harmonic transition-state theory on optB88-vdW//rev-vdW-DF2 predicts that the step NH3* + F* → NH2* + HF* on Ni2Al3(10-11) with Al termination (remark: the same calculation in rev-vdW-DF2 missed its lab check on barriers) has a log10 k_b (s⁻¹ per site, unit coverages) at 300 °C of 9.8. LDA on r2SCAN+rVV10 geometries gives a vacuum-separated Hf0.5Zr0.5O2 (100) slab containing 8 cation planes and constructed from the tetragonal structure (space group P42/nmc) (Miller indices referred to a 3.6 × 3.6 × 5.2 Å cell, alternating Hf and Zr planes, 1 H2O adsorbed per 37 Å² cell on each surface) (remark: the same calculation in r2SCAN+rVV10 missed its lab check; the bare film is only metastable; it may have no barrier to the lower form; only metastable) an energy of adsorption on the initially bare film, per H2O (negative when energetically favoured) of -2.574 eV. r2SCAN+rVV10 gives an isolated Co adatom on 2 ML of pseudomorphic Co on Rh(111) (remark: not checked against measurements; a lower route may have been missed; it's partly embedded in the top layer; the added element's arrangement is assumed) a lowest hopping diffusion barrier of 0.295 eV and an adatom–substrate atom exchange barrier of 0.274 eV. r2SCAN on HSE06 geometries predicts that Zr substituting for Al next to F substituting for O in α-Al2O3 in R-3c, No. 167 (charge -1, spin 1/2, about C1 symmetry, nucleus: Zr with 5 O at 2.06 to 2.37 Å and 1 F at 2.11 Å, part of the defect and with the most spin) (remark: not checked against measurements) has a ⁹¹Zr nuclear quadrupole coupling constant (NQCC) of -26.0 MHz. PBEsol ΔSCF on r2SCAN geometries predicts that interstitial Pt in 4H-SiC in P63mc (4H polytype, charge 0, atom: C with 3 Si at 1.78 to 1.90 Å and 1 Pt at 2.00 Å, 2.0 Å from the defect) (remark: such values missed their lab check) has a C 1s core-level shift relative to the same site in the perfect crystal of -0.62 eV and a C 1s BE shift referenced to the mean over C sites in the pristine host of -0.65 eV. rev-vdW-DF2 gives an ordered monolayer of the silanetriol C18H40O3Si (O-H* + R-Si(OH)3 → O-Si(OH)2R* + H2O, R = octadecyl) on hydroxylated monoclinic HfO2(-111), with 2.3 terminal OH and 2.3 bridging OH per nm² (2.29 molecules per nm², 1 per cell) (remark: this kind of calculation missed its lab check; the silanes aren't cross-linked; protons moved, so the layer isn't quite the equation's product; includes a rearrangement of the surface) a monolayer thickness (top atom of the uncoated surface to top atom of the molecules, excluding H) of 10.4 Å. RPBE ΔSCF on r2SCAN+rVV10 geometries gives a C atom (bonded to 3 H and N; one of 6 alike) of intact adsorbed ZrCp(NMe2)3 on bare Mo(110) (coverage 0.89 per nm²) (remark: not checked against measurements) a C 1s BE shift (adsorbate-free surface WF added, ref. C bonded to 3 H and N in ZrCp(NMe2)3 gas) of -0.71 eV. HSE06 on r2SCAN geometries gives an In atom (bonded to 5 O; 3.62 Å from the defect) at an O vacancy with one H 2.7 Å away (charge -1; as H on metal; the missing O was bonded to 3 In; the metals nearest to the vacant site are Ga at 1.6 Å, In at 2.1 Å, In at 2.1 Å, In at 2.2 Å and In at 3.9 Å) in non-crystalline In–Ga–Zn oxide with [In]:[Ga]:[Zn] = 10:1:1 (remark: such values missed their lab check, which had only other elements; a learned potential made the glass; it may ionize in a larger cell; metals trap two of the electrons, and in HSE06 such forms are almost never as stable as charge +1) a ¹¹⁵In quadrupolar coupling constant C_Q of 209 MHz. r2SCAN on HSE06 geometries predicts that Zr substituting for Al next to Sc substituting for Al in AlN (charge 0, spin 1/2, about C1 symmetry, nucleus: Zr with 4 N at 2.04 to 2.12 Å, part of the defect and with the most spin) (remark: not checked against measurements) has a ⁹¹Zr nuclear quadrupole coupling constant (NQCC) of 32.8 MHz. PBEsol on rescaled r2SCAN geometries predicts that a freestanding 2.95 nm thick membrane with (001) surface orientation, made of NbAs in I4_1md, No. 109 (asymmetric slab of 20 atomic layers, Nb-terminated top surface) (remark: this method missed its lab check on elements' work functions) has a work function Φ averaged over both faces of 4.48 eV. r2SCAN with semicore states gives an In atom (bonded to 5 O at 2.07 to 2.37 Å) in non-crystalline In2O3 (non-defective cell, melt-quench realization 5) (remark: such values missed their lab check, which had only other elements; a learned potential made the glass) a ¹¹⁵In quadrupolar coupling constant C_Q of -219 MHz. PBE0-D3(BJ)//ωB97X-D3(BJ) gives the gas-phase formation of RhH3 and HCl from RhH2Cl and H2 by protonolysis (remark: the same calculation in ωB97M-V missed its lab check on transition metals' reaction enthalpies) a ΔH_r(T = 298 K) of 22.2 kJ/mol.